Simulation summary

We ran PET-OMat-S (machine-learned potential) on monoclinic indium gallium aluminum antimonide InGa2AlSb4 in No. 8 (at a pressure of 6 GPa) and found that its volume is 28.4 Å³ per atom.

When monoclinic Zr2SiGeO8 in No. 8 is calculated with r²SCAN (remark: doubtful), the mean electron mass is 1.28 electron masses.

When rhombohedral Al2AsSb in No. 160 (+3% [1-100]/[0001] shear strain) is calculated with HSE06@PBE, the computed smallest direct gap is 1.176 eV.

We ran revPBE on a nanosheet of tin cadmium oxide Sn3CdO4 and found that its computed band gap is 1.66 eV.

When rhombohedral lithium tantalum osmium sulfide Li2TaOsS6 in No. 146 is calculated with PBEsol, the energy of formation is -0.67 eV per atom.

We ran PBEsol+D3(BJ) on hexagonal indium monosulfide (InS) in No. 186 (remark: doubtful: it includes the strain energy of another functional's geometry) and found that its energy relative to the Pnnm structure is 276.8 meV/atom.

When HfSn3O8 in C222 (-1.5% biaxial strain in the (001) plane) is calculated with r²SCAN, the mean electron mass is 0.34 electron masses.

When rhombohedral Sn2GeSi4 in No. 160 (ε_biax = +1% in the (0001) plane) is calculated with GFN1-xTB (tight binding), the volume is 25.0 Å³ per atom.

When tetragonal calcium copper selenide CaCuSe2 in No. 123 is calculated with MACE-MPA-0 (machine-learned potential) (remark: without LO-TO splitting), the top optical phonon is 212 cm⁻¹.

We ran PET-OMat-S (machine-learned potential) on CaLaPd4Ge4 in C2/m (+3% uniaxial strain along [010]) and found that its energy relative to the unstrained cell is 4.364 meV/atom and its uniaxial stress, positive in tension is 2.470 GPa.

When trigonal Si3CSn2 in No. 156 is calculated with AM05, the density of states within about 0.2 eV of the Fermi level is 0.141 states/eV per atom.

When trigonal indium gallium aluminum phosphide In2Ga3AlP6 in No. 156 is calculated with r²SCAN, the density is 4.081 g/cm³, the mean distance to the nearest neighbour is 2.395 Å, the lattice constant a is 3.951 Å, the lattice constant c is 19.62 Å and the mean distance from the P site to its 4 nearest neighbours is 2.432 Å.